Computed values

Q: What does LDA (VWN) give for hexagonal LaAg2Al3 in P6/mmm, #191 (on the lattice of LaPd2Al3)?
A: The density of states within about 0.2 eV of the Fermi level is 0.292 states/eV per atom.